Simulation summary

crystal, space group, theory, result
Ba4AgZn3, Pmm2, r2SCAN, elastic tensor component C11 29.1 GPa; elastic tensor component C12 21.2 GPa; elastic tensor component C13 18.3 GPa; elastic tensor component C22 34.7 GPa; elastic tensor component C23 13.0 GPa; elastic tensor component C33 28.1 GPa
Zr6GeTe2, P-62m, r2SCAN, occupation n_4d per Zr atom 3.3; centroid of the occupied Zr 4d PDOS (EF = 0) -2.08 eV; occupation n_4s per Ge atom 1.3; centroid of the occupied Ge 4s PDOS (EF = 0) -9.42 eV; occupation n_4p per Ge atom 3.0; centroid of the occupied Ge 4p PDOS (EF = 0) -3.31 eV